Computed values

With r2SCAN, we obtain for CdSbO2Br (space group Cmcm) a calculated minimum vertical gap between the valence and conduction bands of 2.40 eV.